PBEsol gives Mg₂ZnO₃ (magnesium zinc oxide) (space group I4/mmm) ((001) biaxial strain, ε = -0.8%) a CBM effective mass of 0.29 m₀. PBE gives α-N₄Si₃ a CBM effective mass of 0.72 m₀. In experiments on N4Si3 (amorphous), the electron mass is 0.5 m_e (film, approximate value). PBEsol gives Sc₂TaNbO₈ (scandium tantalum niobium oxide) (space group Pnc2) a CBM effective mass of 1.54 m₀. r2SCAN predicts that AlB₂P₂Sb (space group P3m1) has a CBM effective mass of 0.34 m₀. r2SCAN gives BaSrTi₂O₆ (barium strontium titanium oxide) (space group Pm) ((001) biaxial strain, ε = -1.2%) a CBM effective mass of 0.78 m₀. r2SCAN predicts that In₃GaAl₂N₆ (indium gallium aluminum nitride) (space group Cm) ((001) biaxial strain, ε = +1.2%) has a CBM effective mass of 0.16 m₀. PBE gives Br₂Cl₃Cs₂IPb₂ (space group Pmm2) ((001) biaxial strain, ε = +2%) a CBM effective mass of 0.22 m₀. SCAN predicts that buetschliite (C₂CaK₂O₆) ((0001) biaxial strain, ε = -0.5%) has a CBM effective mass of 0.78 m₀. LDA gives C₇Si₆Sn (space group R3m) ((112̄0) biaxial strain, ε = +2%) a CBM effective mass of 0.43 m₀. r2SCAN predicts that GeO₆Sr₂Ti (space group Fm3̄m) (remark: doubtful) has a CBM effective mass of 1.64 m₀. PBEsol gives PbCaTi₂O₆ (lead calcium titanium oxide) (space group R3m) (remark: doubtful) a CBM effective mass of 1.26 m₀. optB88-vdW gives ordered W₀.₅Mo₀.₅O₃ (space group Pm) (+3.6% biaxial (001) strain at constant perpendicular cell length) (remark: doubtful) a CBM effective mass of 1.28 m₀. PBE gives GeLaO₇SiY (space group P1) ((010) biaxial strain, ε = +3.6%) a CBM effective mass of 0.49 m₀. PBEsol gives Zn₄Ga₂O₇ (zinc gallium oxide) (space group P6₃/mmc) (under uniaxial strain of -0.75% in the [112̄0] direction) a CBM effective mass of 0.17 m₀. rev-vdW-DF2 gives demicheleite-(I) (BiIS) ([100] axis strained by -4.5%, remaining dimensions unchanged) a CBM effective mass of 0.32 m₀. revPBE+D3(BJ) predicts that InGaN2 (space group Cm) has a CBM effective mass of 0.08 m₀.